Simulation summary

compound & case & functional & remark & result \\
\hline
Sc-O hydrolysis step in acidic wet etching of Sc2O3 (modeled by the Sc(OH)F(H2O)-OSc(OH)2(H2O) cluster) with aqueous H3O⁺ & microsolvated by 3 additional H2O, c(etchant) = 1 mol/L, bond hydrolysis & LC-ωPBE-D3(BJ)/SMD//B3LYP-D4 & this method missed its lab check; the change with temperature is unreliable; the metal has fewer neighbors than in many solids, so may react far more easily than its film; the metal may hold too few waters; ωB97M-V's barriers on metals are below measured ones; forms with a further bridge, which can be much lower, were left out & log10 of the Eyring rate per bond in s⁻¹ (80 °C, 1 mol/L of etchant) 6.3; log10 of the Eyring rate per bond in s⁻¹ (160 °C, 1 mol/L of etchant) 7.4 \\
H3O⁺-assisted cleavage of the Si–N bond of Si(NH2)(OH)2-NHSiH3 (a Si3N4 model cluster) by H3PO4 in water & 1 M pre-complexed etchant, +3 explicit H2O, associative route & LC-ωPBE-D3(BJ)/SMD//B3LYP-D4 & this method missed its lab check; the change with temperature is unreliable; probably overstates the barrier, as another protonated group would leave first; ωB97M-V's Si-N barriers are far below those from measured etch rates & log10 of the Eyring rate per bond in s⁻¹ (80 °C, 1 mol/L of preassociated etchant) 9.9; log10 of the Eyring rate per bond in s⁻¹ (160 °C, 1 mol/L of preassociated etchant) 10.5 \\
Si–Br bond cleavage by F⁻ in Si(SiH3)3–Br (a cluster model of halogen-etched silicon) in aqueous solution & +1 explicit H2O, [etchant] = 1 M, associative route & DLPNO-CCSD(T)/CBS//B3LYP-D4 plus ωB97M-V/SMD solvation & this method missed its lab check; the change with temperature is unreliable; rough, as its top isn't a saddle; with so few waters the barrier may be far off & log10 of the Eyring rate per bond in s⁻¹ (80 °C, 1 mol/L of etchant) 7.6 \\
breaking of the Ti-O bond in a cluster model of TiO2, Ti(OH)3-OTi(OH)3, on reaction with H2SO4 in the aqueous phase & 3 additional explicit water molecules, 1 M preassociated etchant, incoming ligand binds to the metal first & PBE0-D3(BJ)/SMD//B3LYP-D4 & this method missed its lab check; the change with temperature is unreliable; the metal has fewer neighbors than in many solids, so may react far more easily than its film; the metal may hold too few waters; ωB97M-V's barriers on metals are below measured ones; forms with a further bridge, which can be much lower, were left out & log10 of the Eyring rate per bond in s⁻¹ (80 °C, 1 mol/L of preassociated etchant) 6.5; log10 of the Eyring rate per bond in s⁻¹ (160 °C, 1 mol/L of preassociated etchant) 7.4 \\